r2SCAN+rVV10 gives an inhibitor layer of tris(dimethylamino)(methyl)silane (bound by SiMe(NMe2)3 → SiC7H20N3* + ½ H2) on clean TiN (100) facet (surface cell area 1.78 nm², 0.6 molecules nm⁻²) (remark: its electronic state is in doubt; this layer may not form) a mean length of the C-Ti bonds to the surface of 2.21 Å, a mean length of the N-Ti bonds to the surface of 2.44 Å, a mean Bader charge of a molecule's largest adsorbed fragment of -0.61 e and a change in the cell's dipole moment from the uninhibited surface (positive if its positive end points outward) of 0.37 e Å.